DFT results

[r2SCAN+rVV10] barium tantalum sulfide Ba3Ta2S7 (No. 65): unscreened plasma energy of free electrons = 3.20 eV, least unscreened plasma energy over polarisations = 1.38 eV, lowest plasmon = 1.39 eV, width of clear window above plasmon = 0.47 eV, sunlight absorbed by an opaque piece = 64 %, daylight through a 10 nm film = 66 %
[r2SCAN meta-GGA] PtO(PO4) (No. 15): unscreened plasma energy of free electrons = 1.55 eV, least unscreened plasma energy over polarisations = 0.60 eV, lowest plasmon = 1.67 eV, width of clear window above plasmon = 0.00 eV, sunlight absorbed by an opaque piece = 75 %, daylight through a 10 nm film = 85 %
[r2SCAN meta-GGA] Pd3Cu (I4/mmm): unscreened plasma energy of free electrons = 4.98 eV, least unscreened plasma energy over polarisations = 4.29 eV, lowest plasmon = 7.66 eV, plasmonic quality −ε1/ε2 at 633 nm = 0.68, sunlight absorbed by an opaque piece = 29 %, daylight through a 10 nm film = 24 %
[r2SCAN meta-GGA] Ca-In compound CaIn (No. 221): unscreened plasma energy of free electrons = 6.38 eV, lowest plasmon = 10.64 eV, plasmonic quality −ε1/ε2 at 633 nm = 1.0, sunlight absorbed by an opaque piece = 33 %, daylight through a 10 nm film = 39 %, mean interband ε2 from 800 to 2500 nm = 12
[r2SCAN meta-GGA] strontium cadmium germanide Sr3Cd8Ge4 (No. 139): unscreened plasma energy of free electrons = 3.93 eV, least unscreened plasma energy over polarisations = 1.86 eV, lowest plasmon = 10.48 eV, sunlight absorbed by an opaque piece = 47 %, daylight through a 10 nm film = 24 %, width of hyperbolic range = 0.37 eV
[r2SCAN meta-GGA] W-Fe compound WFe5 (No. 216): unscreened plasma energy of free electrons = 3.39 eV, lowest plasmon = 9.56 eV, plasmonic quality −ε1/ε2 at 633 nm = 0.04, sunlight absorbed by an opaque piece = 40 %, daylight through a 10 nm film = 17 %, mean interband ε2 from 800 to 2500 nm = 46
[r2SCAN meta-GGA] Ca-Au-Ga compound Ca3AuGa3 (No. 12): unscreened plasma energy of free electrons = 3.13 eV, least unscreened plasma energy over polarisations = 2.42 eV, lowest plasmon = 12.22 eV, plasmonic quality −ε1/ε2 at 633 nm = 0.32, sunlight absorbed by an opaque piece = 42 %, daylight through a 10 nm film = 33 %
[r2SCAN meta-GGA] Sr-In-Sn compound SrInSn (No. 187): unscreened plasma energy of free electrons = 4.42 eV, least unscreened plasma energy over polarisations = 3.07 eV, lowest plasmon = 11.30 eV, interband onset = 0.52 eV, sunlight absorbed by an opaque piece = 51 %, daylight through a 10 nm film = 26 %
[r2SCAN meta-GGA] Ho-Tl compound Ho3Tl5 (No. 63): unscreened plasma energy of free electrons = 3.39 eV, least unscreened plasma energy over polarisations = 3.24 eV, lowest plasmon = 11.30 eV, plasmonic quality −ε1/ε2 at 633 nm = 0.31, sunlight absorbed by an opaque piece = 36 %, daylight through a 10 nm film = 21 %
[r2SCAN meta-GGA] calcium zinc silicide Ca2Zn5Si3 (No. 99): unscreened plasma energy of free electrons = 4.33 eV, least unscreened plasma energy over polarisations = 2.18 eV, lowest plasmon = 13.96 eV, sunlight absorbed by an opaque piece = 47 %, daylight through a 10 nm film = 25 %, width of hyperbolic range = 0.51 eV
[r2SCAN+rVV10] Ba-Ga-Bi compound Ba2GaBi5 (No. 107): unscreened plasma energy of free electrons = 3.50 eV, least unscreened plasma energy over polarisations = 1.07 eV, lowest plasmon = 10.61 eV, plasmonic quality −ε1/ε2 at 633 nm = 0.11, sunlight absorbed by an opaque piece = 43 %, daylight through a 10 nm film = 23 %
[r2SCAN meta-GGA] Hf-Zr-Zn compound HfZr2Zn6 (No. 191): unscreened plasma energy of free electrons = 4.44 eV, least unscreened plasma energy over polarisations = 4.25 eV, lowest plasmon = 15.49 eV, plasmonic quality −ε1/ε2 at 633 nm = 0.03, sunlight absorbed by an opaque piece = 48 %, daylight through a 10 nm film = 33 %
[r2SCAN meta-GGA] scandium tin sulfide Sc2SnS (No. 166): unscreened plasma energy of free electrons = 3.76 eV, least unscreened plasma energy over polarisations = 2.64 eV, lowest plasmon = 16.48 eV, plasmonic quality −ε1/ε2 at 633 nm = 0.22, sunlight absorbed by an opaque piece = 42 %, daylight through a 10 nm film = 29 %
[r2SCAN meta-GGA] Y-Al compound Y2Al3 (No. 71): unscreened plasma energy of free electrons = 4.13 eV, least unscreened plasma energy over polarisations = 2.56 eV, lowest plasmon = 13.55 eV, plasmonic quality −ε1/ε2 at 633 nm = 0.02, sunlight absorbed by an opaque piece = 45 %, daylight through a 10 nm film = 25 %
[r2SCAN meta-GGA] zirconium zinc germanide ZrZn2Ge (No. 139): unscreened plasma energy of free electrons = 4.24 eV, least unscreened plasma energy over polarisations = 3.41 eV, lowest plasmon = 15.44 eV, sunlight absorbed by an opaque piece = 44 %, daylight through a 10 nm film = 17 %, width of hyperbolic range = 0.00 eV
[r2SCAN meta-GGA] neodymium iron silicide NdFe2Si2 (No. 139): unscreened plasma energy of free electrons = 3.84 eV, least unscreened plasma energy over polarisations = 3.49 eV, lowest plasmon = 16.01 eV, sunlight absorbed by an opaque piece = 48 %, daylight through a 10 nm film = 33 %, width of hyperbolic range = 0.00 eV
[r2SCAN meta-GGA] Zr-Pd-Au compound ZrPd6Au2 (No. 136): unscreened plasma energy of free electrons = 4.47 eV, least unscreened plasma energy over polarisations = 3.58 eV, plasmonic quality −ε1/ε2 at 633 nm = 0.09, sunlight absorbed by an opaque piece = 40 %, daylight through a 10 nm film = 22 %, width of hyperbolic range = 0.00 eV
[r2SCAN meta-GGA] TiNi4Pt (P6/mmm): unscreened plasma energy of free electrons = 2.59 eV, least unscreened plasma energy over polarisations = 2.26 eV, lowest plasmon = 12.78 eV, sunlight absorbed by an opaque piece = 35 %, daylight through a 10 nm film = 11 %, width of hyperbolic range = 0.00 eV
[r2SCAN meta-GGA] Ba-Pd-Zn-Ga compound Ba2Pd4ZnGa3 (No. 115): unscreened plasma energy of free electrons = 4.68 eV, least unscreened plasma energy over polarisations = 3.54 eV, lowest plasmon = 11.27 eV, plasmonic quality −ε1/ε2 at 633 nm = 0.72, sunlight absorbed by an opaque piece = 34 %, daylight through a 10 nm film = 37 %
[r2SCAN meta-GGA] palladium silver sulfide Pd5AgS (No. 123): unscreened plasma energy of free electrons = 4.23 eV, least unscreened plasma energy over polarisations = 3.93 eV, plasmonic quality −ε1/ε2 at 633 nm = 0.28, sunlight absorbed by an opaque piece = 38 %, daylight through a 10 nm film = 26 %, width of hyperbolic range = 0.00 eV
[r2SCAN meta-GGA] Pd5GeSi (No. 123): unscreened plasma energy of free electrons = 3.39 eV, lowest plasmon = 15.93 eV, plasmonic quality −ε1/ε2 at 633 nm = 0.45, sunlight absorbed by an opaque piece = 35 %, daylight through a 10 nm film = 21 %, width of hyperbolic range = 0.00 eV
[r2SCAN meta-GGA] BaSrSi2 (Pmc21): unscreened plasma energy of free electrons = 1.68 eV, least unscreened plasma energy over polarisations = 1.16 eV, lowest plasmon = 11.17 eV, sunlight absorbed by an opaque piece = 61 %, daylight through a 10 nm film = 41 %, width of hyperbolic range = 0.00 eV
[r2SCAN meta-GGA] Sc3SnCN (P-3m1): unscreened plasma energy of free electrons = 3.88 eV, least unscreened plasma energy over polarisations = 0.26 eV, lowest plasmon = 13.17 eV, sunlight absorbed by an opaque piece = 47 %, daylight through a 10 nm film = 35 %, width of hyperbolic range = 0.37 eV
[r2SCAN meta-GGA] La3Ru2Cu (P4/mmm): unscreened plasma energy of free electrons = 3.76 eV, least unscreened plasma energy over polarisations = 3.40 eV, lowest plasmon = 11.03 eV, sunlight absorbed by an opaque piece = 40 %, daylight through a 10 nm film = 19 %, width of hyperbolic range = 0.00 eV